- TaMo3S4Te4 [Pm, #6], bismuth-on-tellurium substitution (Bi_Te) (site 3 of 4), 1 in 8: rVV10 DOS near EF (about ±0.4 eV) 0.320 states/eV per atom
- NiAg5Au2In16 [I222, #23]: HSE06 hybrid DFT average volume per atom 22.1 A^3/atom
- β-Nb2C: SCAN+rVV10 DOS near EF (about ±0.4 eV) 0.435 states/eV per atom
- Al2SiS [I-42d], (110) surface, 15.7 Å film: GGA-PBEsol surface energy 0.79 J m-2
- LaN2 [Fm-3m, #225]: PET-OMAD-S (machine-learned potential) average volume per atom 15.6 A^3/atom
- BaSrV4Mo2O16 [C2/m, #12]: GGA-PBEsol E_f -2.49 eV per atom
- Ir5CoAl4, (110) surface slab, about 8 Å thick, with Rh for the outermost Co: r2SCAN meta-GGA calculated energy band gap 0.00 eV
- WPd2 [Immm, #71], (100)-oriented surface, 6.9 Å film: DFT-LDA DOS near EF (about ±0.2 eV) 0.981 states/eV per atom
- Ni2Se3 [R-3c, #167], (0001)-oriented surface, 10.4 Å film: GGA-PBEsol DOS near EF (about ±0.4 eV) 0.640 states/eV per atom
- Ca2Ag5Zn2 [P4/mmm, #123], gold-on-zinc substitution (Au_Zn), 1 in 8: GGA-PBEsol DOS near EF (about ±0.4 eV) 0.378 states/eV per atom
- BaBi2F12 [P-1], O substituting for F (site 4 of 6), 1 in 24: DSH calculated max. energy gap near EF 6.501 eV, calculated electronic gap between occupied and empty levels 6.501 eV, net spin magnetisation per cell 1 μ_B, largest local magnetic moment (spin contribution) 1.021 μ_B
- Pd9Au2Ag [P4/mmm, #123], indium-on-gold substitution (In_Au), 25% In: HSE06 hybrid DFT DOS near EF (about ±0.4 eV) 0.693 states/eV per atom
- GaAl7N4P4 [Cm, #8], neutral vacant phosphorus site (Va_P) (site 4 of 4), 48-atom cell: HSE06 hybrid DFT calculated max. energy gap near EF 0.211 eV, calculated electronic gap between occupied and empty levels 0.211 eV, net spin magnetisation per cell 1 μ_B, largest local magnetic moment (spin contribution) 0.137 μ_B
- BaMg5Pt2 [Immm]: PET-OMat-S (machine-learned potential) (remark: without LO-TO splitting) highest phonon wavenumber at q = 0 (without LO–TO splitting) 319 cm-1
- ScBi3O6 [P21/c, #14], (010)-oriented surface, 12.3 Å film: GGA-PBEsol (remark: doubtful: the cell isn't fully relaxed) surface energy 0.50 J m-2
- SrBiAsS6 [P312]: HSE06 hybrid DFT calculated energy band gap 0.80 eV
- CaLaS2, (110) surface slab, about 12 Å thick ({100} on the underlying cubic axes): MS0 workfunction 1.68 eV
- AgGa3Al [P63mc, #186], (10-10)-oriented surface, 7.7 Å film: WC DOS near EF (about ±0.2 eV) 0.346 states/eV per atom
- In4AlGaAs2Sb4 [C222, #21]: PET-OMAD-S (machine-learned potential) θD^el 206.4 K
- ZrTiNb2Si8 [C222, #21]: GGA-PBEsol DOS near EF (about ±0.4 eV) 0.270 states/eV per atom, formation energy referenced to the F222 phases of TiNbSi4 and ZrNbSi4 2.512 meV/atom
- Ta3W4Mo2 [P-3m1, #164]: vdW-DF-C09 DOS near EF (about ±0.2 eV) 0.473 states/eV per atom
- NbCo [Pmma, #51]: mBEEF calculated energy band gap 0.00 eV
- ZrTiN2 [P4mm, #99]: GGA-PBEsol DOS near EF (about ±0.4 eV) 0.396 states/eV per atom
- CuSnBiTe3 [P21/m, #11], (010)-oriented surface, 8.5 Å film: BEEF-vdW valence band maximum below the vacuum level 4.90 eV